Simulation summary

the reaction Al(CH3)2ClI* → Al(CH3)2Cl* + I* on Al-terminated θ-CuAl2(001) by rev-vdW-DF2 (remark: the saddle has no imaginary mode on a rigid slab) -> r(Al···I) of the scissile bond in the transition structure 3.17 Å, Bader charge on the adsorbate in the transition state (net) -1.13 e, ZPE correction to Ea,fwd -0.01 eV
splitting of chemisorbed Al(CH3)I2 into adsorbed Al(CH3)I and an iodine adatom on Al-terminated Al3Ti(110) by rev-vdW-DF2 -> r(Al···I) of the scissile bond in the transition structure 3.20 Å, TS imaginary mode frequency with a frozen slab (absolute value) 22 cm-1, Bader charge on the adsorbate in the transition state (net) -1.06 e, ZPE correction to Ea,fwd 0.00 eV